Calculated properties

With r2SCAN, we obtain for Sc₆SiAs₂Se₃ in C2/m, #12 a reflectance (λ = 450 nm) of 34 %, a reflectance (λ = 550 nm) of 36 %, a reflectance (λ = 633 nm) of 37 % and a reflectance (λ = 650 nm) of 37 %.
Calculations on Pd₂As in Cmc2₁, #36 with r2SCAN yield a reflectance (λ = 450 nm) of 55 %, a reflectance (λ = 550 nm) of 55 %, a reflectance (λ = 633 nm) of 59 % and a reflectance (λ = 650 nm) of 60 %.
With r2SCAN, we obtain for RhPt₂B in Pmmn, #59 a reflectance (λ = 450 nm) of 52 %, a reflectance (λ = 550 nm) of 59 %, a reflectance (λ = 633 nm) of 66 % and a reflectance (λ = 650 nm) of 67 %.
Calculations on Rh₅Zn₄Al in P4/mmm, #123 with r2SCAN yield a reflectance (λ = 450 nm) of 50 %, a reflectance (λ = 550 nm) of 48 %, a reflectance (λ = 633 nm) of 47 % and a reflectance (λ = 650 nm) of 48 %.
Calculations on Mg₂Ir₃Ge₂ in R3̄m, #166 with r2SCAN yield a reflectance (λ = 450 nm) of 51 %, a reflectance (λ = 550 nm) of 51 %, a reflectance (λ = 633 nm) of 53 % and a reflectance (λ = 650 nm) of 52 %.
With r2SCAN, we obtain for La₃PdO in Pnma, #62 a reflectance (λ = 450 nm) of 40 %, a reflectance (λ = 550 nm) of 56 %, a reflectance (λ = 633 nm) of 61 % and a reflectance (λ = 650 nm) of 61 %.
With r2SCAN, we obtain for CoPd₄Pt₅ in P4/mmm, #123 a reflectance (λ = 450 nm) of 68 %, a reflectance (λ = 550 nm) of 72 %, a reflectance (λ = 633 nm) of 76 % and a reflectance (λ = 650 nm) of 76 %.
Calculations on MgPtGe in Pnma, #62 with r2SCAN yield a reflectance (λ = 450 nm) of 51 %, a reflectance (λ = 550 nm) of 50 %, a reflectance (λ = 633 nm) of 59 % and a reflectance (λ = 650 nm) of 61 %.